r²SCAN predicts that an O atom (bonded to 3 Ga; 3.48 Å from the defect) at interstitial H (charge -1; as a hydroxyl; nearest metals Ga at 2.4 Å, Ga at 2.5 Å, Ga at 2.7 Å, Ga at 3.3 Å and Ga at 3.3 Å) in non-crystalline Ga₂O₃ (remark: not checked against measurements; a learned potential made the glass; metals trap two of the electrons; includes a lasting rearrangement of the glass; without the cell's charged background, about 0.2 eV higher per unit of positive charge; with the core hole its sign may differ) has an initial-state O 1s binding-energy shift (relative to its element's mean in the defect-free film) of -0.45 eV and an initial-state O 1s binding-energy shift (relative to the same atom without the defect) of -0.09 eV.
r2SCAN+rVV10 gives a free-standing (101) slab of tetragonal (P42/nmc) Hf₀.₅Zr₀.₅O₂ with 6 cation layers (indexed on a 3.6 × 3.6 × 5.2 Å cell, Hf and Zr in alternate planes, bare, doped with 2 Nd for Hf and 1 O vacancy per 45 Å² cell, dopants in the outermost cation layer) (remark: not checked against measurements; the doped film is only metastable) a solution energy (taking up hexagonal Nd2O3 and giving off monoclinic HfO2) of -1.064 eV per Nd and a change on doping in the vacuum-level step (face near the dopants minus far face) of -0.26 eV.
ωB97M-V/SMD//B3LYP-D4 gives the first transition state in the aqueous cleavage of the Si-H bond of Si(SiH3)2(OH)-H (a cluster model of silicon) by NH2O⁻ (3 further explicit waters, etchant at 1 mol/L, associative path; at this point: Si-O forms and H transfer) a Si-H Wiberg bond order (bond to the leaving group) of 0.83, an intrinsic atomic orbital charge on the central Si of 0.72 e, an intrinsic atomic orbital charge on the leaving H of -0.23 e and a Si-O Wiberg bond order (forming bond) of 0.19.
ωB97M-V/C-PCM//B3LYP-D4 with no outer waters gives the solution-phase equilibrium NO₃⁻ + [Ba(H₂O)₉]²⁺ ⇌ [Ba(NO₃)(H₂O)₈]⁺ + H₂O (solvent: water) (ligand, in any protonation state: nitrate) (remark: the same calculation in ωB97M-V/SMD missed its lab check) a log10 of the binding constant at 25 °C of 1.0.
r²SCAN gives cadmium monosulfide in P6₃mc (wurtzite structure, in tension along [0001], other stresses relaxed) a transverse strain (along [2-1-10], at 15% tensile strain) of -3.6 %, a transverse strain (along [2-1-10], at 16.9% tensile strain) of -3.6 %, a transverse strain (along [2-1-10], at 17.5% tensile strain) of -3.5 %, a transverse strain (along [2-1-10], at 18.1% tensile strain) of -3.5 %, a transverse strain (along [2-1-10], at 18.8% tensile strain) of -3.3 % and a transverse strain (along [2-1-10], at 20% tensile strain) of -2.8 %.
HISS gives a Si dangling bond with three N back-bonds plus an added H atom near the interface between Si₃N₄ and the polar faces of GaN (5.1 Å into the amorphous Si3N4 from interface 2, the N face, (000-1), of GaN against Si3N4) (remark: one site in one model; a lower structure may be missing; not checked against measurements) a binding energy (positive if bound) relative to a free H atom (Fermi level at mid-gap of GaN) of 4.10 eV and a binding energy (positive if bound) relative to a free H atom (Fermi level at the CBM of GaN) of 3.52 eV.
r2SCAN+rVV10//rev-vdW-DF2 predicts that the reaction W(CO)6(g) + 6 CH3OH(g) → W(s) + 12 HCHO(g) (remark: this method missed its lab check, putting depositions too far uphill) has an electronic reaction energy of 10.31 eV, a reaction free energy with each gas at 1 bar (200 °C) of 6.00 eV, a reaction free energy with each gas at 1 bar (300 °C) of 5.30 eV and a reaction free energy with each gas at 1 bar (400 °C) of 4.60 eV.
r2SCAN+rVV10 on rescaled rev-vdW-DF2 geometries gives a single S-for-Ti substitution 4.5 Å deep in the Si-terminated C49-TiSi₂(021) slab (axes a < c < b, S relaxes off the site) (remark: the same calculation in rev-vdW-DF2 missed its lab check on pure metals; the real surface would probably be partly covered by its own adatoms; metastable, as a structure with a displaced host atom lies lower) a substitution energy (S taken from gaseous H2S minus H2, Ti returned to solid Ti) of 4.21 eV.
HSE06-D3(BJ)//r2SCAN+rVV10 with a CCSD(T) cluster correction predicts that the etch step (*Ge)3GeH + I(g) → (*Ge)3Ge• + HI(g) (I• taking H) on Ge(111) with a monolayer of H (one on each outermost Ge atom) (1.25 nm² cell) (remark: this method missed its lab check on barriers; a barrierless path may exist; a lower path may exist; its electronic state is in doubt; no saddle was found; semilocal DFT tends to lower or remove radicals' barriers) has an activation barrier (from the adsorbed state) of 0.29 eV.
LAK on r2SCAN geometries predicts that a Ga atom (bonded to 4 O; 2.56 Å from the defect) at an O vacancy holding two H (charge 0; as two H on metals; the missing O was bonded to 2 In and 2 Ga; nearest metals Ga at 2.2 Å, In at 2.3 Å, In at 2.4 Å, Ga at 2.5 Å and In at 3.4 Å) in amorphous InGaZnO_x (In/Ga/Zn molar ratio 2/3/1) (remark: such values missed their lab check; a learned potential made the glass) has a quadrupole coupling C_Q of ⁷¹Ga of -34.9 MHz.
RPBE on r2SCAN geometries gives W-site Y in tungsten hemicarbide in P-31m (remark: not checked against measurements) a solution energy (against bulk Y and bulk W) of 0.24 eV.
DFT-LDA gives perovskite BaTiO3 with 1 Ca for Ba and 1 Hf for Ti in 8 formula units (one quasi-random cell, stress-free, space group R3m, pseudocubic axes a ≤ b ≤ c) (remark: not checked against measurements; the cell is polar, so this may be a frozen ferroelectric's response; includes local shifts around the defects) an ionic polarization from formal charges of 21.0 μC/cm².
LDA on PBEsol geometries gives random substitution of ruthenium by palladium in elemental ruthenium in P6₃/mmc (3.1 per 100 lattice sites) a density of states at the Fermi level of 0.88 states/(eV atom).
CCSD(T)//ωB97X-D3(BJ) gives the gas-phase conversion of InClI₂ to InI₃ via protonolysis by HI with release of HCl (remark: the same calculation in ωB97M-V missed its lab check on activation energies; its basis overbinds saddles with such heavy atoms, so the barrier is probably too low) an activation enthalpy at 298 K (from separated reactants, singlet path) of -17.4 kJ/mol.
GGA-PBEsol predicts that niobium(III) nitride in Fm-3m (in shear on (110) along [001], other stresses relaxed) (remark: not checked against measurements; in r2SCAN the structure is unstable, or nearly so, even before it's strained; another distortion may set in much earlier; the structure may change to another form before the highest stress; earlier instabilities weren't tested) has an engineering shear strain at the peak stress of 49 %.
PBEsol ΔSCF on r2SCAN+rVV10 geometries gives a C atom (bonded to H and 2 C) of intact adsorbed hexafluoroacetylacetone (enol) on pristine (101) facet of anatase TiO₂ (coverage 0.86 per nm²) (remark: its lab check passed, but had no case like this; at best metastable, as a reacted form is lower) a core-level C 1s binding energy (from the vacuum level of the adsorbate-free surface, calibrated to one measured line) of 289.79 eV.